crystal; functional; remark; result
R-3c Cr2O3(0001) on R-3c Ga2O3(0001); r²SCAN+rVV10 with HSE06 band edges; -; "valence band offset ΔE_v (positive if lower in the substrate) 1.42 eV; conduction band offset ΔE_c (positive if lower in the substrate) 1.33 eV"
rhombohedral Zr3O(0001)/trigonal MgBr2(0001) interface; r²SCAN+rVV10 with HSE06 band edges; this method failed a lab check: a barrier's change between two metals on one substrate; "n-type SBH 0.743 eV; p-type SBH 4.72 eV"